At the OFR2 level, ordered Hf$_{0.5}$Ti$_{0.5}$Pd$_2$ (P4/mmm) (remark: doubtful: it includes the strain energy of another functional's geometry) shows a ΔE vs. Cmmm order of 2.137 meV/atom.